Simulation summary

Calculations on MgTaRu₂ in Fm-3m, cubic with PET-OMAD-S (machine-learned potential) yield an E_f of -0.32 eV atom⁻¹.